DFT results

TASK run on tetragonal Zn2PBr (P-4m2) (remark: doubtful) finished: hole effective mass m_h* harmonically averaged over directions = 0.475 m₀
r2SCAN+SOC run on CsTlSnCl5Br (Imm2) finished: hole effective mass m_h* harmonically averaged over directions = 1.502 m₀
SCAN+rVV10 run on trigonal MgCa2Te3 (P-3m1) finished: hole effective mass m_h* harmonically averaged over directions = 0.364 m₀
AK13 run on Zn5NiO6 (C2/m) finished: hole effective mass m_h* harmonically averaged over directions = 1.177 m₀, largest atomic spin magnetic moment = 1.634 μB
GGA-PBEsol run on rhombohedral IrRbSe2 (R3m) finished: hole effective mass m_h* harmonically averaged over directions = 0.867 m₀, modulus of rigidity (Hill average) = 33.12 GPa, VRH-averaged elastic modulus E = 84.43 GPa, c11 = 132.3 GPa, c12 = 49.01 GPa
GGA-PBEsol run on monoclinic KSePTe (Cc) finished: hole effective mass m_h* harmonically averaged over directions = 1.024 m₀, modulus of rigidity (Hill average) = 3.11 GPa, VRH-averaged elastic modulus E = 8.53 GPa, maximum zone-centre phonon frequency ω_max of the modelled cell = 370.1 cm⁻¹, ν (Hill average) = 0.371, longitudinal sound velocity v_l (polycrystalline) = 2.172 km s⁻¹
GGA-PBEsol run on rhombohedral Mg3GeN3 (R-3) finished: hole effective mass m_h* harmonically averaged over directions = 1.111 m₀, modulus of rigidity (Hill average) = 57.87 GPa, VRH-averaged elastic modulus E = 135.2 GPa, c11 = 182.6 GPa, c12 = 34.32 GPa
rVV10 run on NaSnI3 (Cmc21) finished: hole effective mass m_h* harmonically averaged over directions = 0.917 m₀
LDA run on BaZnPt2O6 (Amm2) finished: hole effective mass m_h* harmonically averaged over directions = 3.200 m₀
r²SCAN run on monoclinic ordered Ga0.5Al0.5BAsP (Pm) finished: hole effective mass m_h* harmonically averaged over directions = 0.247 m₀, maximum zone-centre phonon frequency ω_max of the modelled cell = 683.7 cm⁻¹, mixing enthalpy with respect to Pm GaAlB2P4 and Pm GaAlB2As4 = 11.43 meV per atom
MS0 run on hexagonal ZnBaOTe (P6_3mc) finished: hole effective mass m_h* harmonically averaged over directions = 0.341 m₀
HSE run on orthorhombic Pb3SO4I2 (Amm2) (remark: doubtful) finished: hole effective mass m_h* harmonically averaged over directions = 1.033 m₀
rVV10 run on trigonal ordered HfS0.25Se1.75 (P3m1) finished: hole effective mass m_h* harmonically averaged over directions = 0.266 m₀, modulus of rigidity (Hill average) = 23.49 GPa, VRH-averaged elastic modulus E = 58.00 GPa, c11 = 115.5 GPa, c12 = 24.30 GPa
GGA-PBEsol run on tetragonal Zn4PbSSe4 (I-4m2) finished: hole effective mass m_h* harmonically averaged over directions = 0.735 m₀
GGA-PBEsol run on rhombohedral MgLiSeI (R3m) finished: hole effective mass m_h* harmonically averaged over directions = 0.627 m₀, modulus of rigidity (Hill average) = 9.71 GPa, VRH-averaged elastic modulus E = 26.29 GPa, c11 = 51.12 GPa, c12 = 25.72 GPa
r²SCAN run on CsAuZnSe2 (Cmme) finished: hole effective mass m_h* harmonically averaged over directions = 0.717 m₀